We ran r²SCAN on orthorhombic ZrOSe (Pnma, #62) and found that its E_f is -2.62 eV/atom.

We ran HSE06 on tetragonal RaBaZnN₂ (P4/mmm, #123) (carriers: both) and found that its smallest HSE06 direct gap between the first and second conduction bands near the band edge is 0.06 eV, its smallest vertical energy difference, up to 5 eV, between the electron band and the next band near the conduction band edge in HSE06 is 0.06 eV, its smallest principal hole effective mass (HSE06) is 0.52 m_0, its largest principal hole effective mass (HSE06) is 21.27 m_0, its m*_DOS,h (HSE06) is 1.11 m_0 and its assured HSE06 hole DOS effective mass is 1.11 m_0.